Formula  Symmetry  System  Functional  Remark  Result
Ti3ZnN2  P63/mmc  -  hybrid DFT (HSE06)  -  electronic density of states near the Fermi level (within about 0.4 eV) 0.367 states/eV per atom
MoO2Cl2  Pmc2_1, orthorhombic  free-standing 2D crystal, 2L  r2SCAN+rVV10  -  conduction band minimum below the vacuum level 5.9 eV
CsAgBr2Cl  I4/mmm, tetragonal  neutral Br on the Ag site (Br(Ag)) (4-fold site), cell size N_atoms = 30  SCAN  doubtful: the moment doesn't fit the electron count, so bands are partly filled on this k-mesh  calculated widest band gap in the vicinity of the Fermi level 2.036 eV; calculated energy separation between the highest filled and lowest empty states 0.000 eV
K2Cu2Si3C  I4mm  -  hybrid DFT (HSE06)  -  density 1.748 g/cm³; mean NN distance 2.297 Å; cell length a 6.834 Å; c-axis length 12.27 Å; mean C NN distance 1.655 Å; mean Si NN distance 1.928 Å
Si6C  R3m, rhombohedral  -  DFT (r2SCAN)  -  cell length a 3.642 Å; c-axis length 63.26 Å
In6N5As  P31m, trigonal  neutral As on the In site (As(In)) (site 3 of 3), 36-site supercell, all Δμ = 0 relative to the elemental phases  DFT (LDA)  doubtful: it includes the strain energy of another functional's geometry  energy of formation 1.8 eV
NbCoAs  Pnma, orthorhombic  (010) surface plane, d_slab = 5.6 Å  vdW-DF2  -  electronic density of states near the Fermi level (within about 0.2 eV) 1.026 states/eV per atom
Y2SiSe  I4_1/amd, tetragonal  -  DFT (PBEsol)  -  minimum optical phonon frequency ω_min at the Γ point (imaginary modes negative) 93.28 cm^-1
LaRu2SiAs  I4mm  (100) surface, 6.3 Å film  DFT (r2SCAN)  -  mean NN distance 2.495 Å; height difference between the highest and lowest nuclei in the film 4.458 Å; shortest interatomic contact 2.272 Å
In2Al4AsSb5  P1, triclinic  Mg at the In position (Mg(In)) (next to 1 As and 3 Sb), substituted fraction x = 1/4  DFT (r2SCAN)  doubtful  substitution energy 0.0 eV
YAgPd6O8  Pm-3, cubic  N at the O position (N(O)), substituted fraction x = 1/16  DFT (PBEsol)  doubtful: the moment doesn't fit the electron count, so bands are partly filled on this k-mesh  total magnetic moment per cell 0.656 Bohr magnetons; maximum local spin moment 0.231 Bohr magnetons
SrPdTe  P-6m2, hexagonal  (11-20) surface plane, d_slab = 4.6 Å  sX-LDA  doubtful: this k-mesh is coarse for a metal  conduction band minimum below the vacuum level 3.0 eV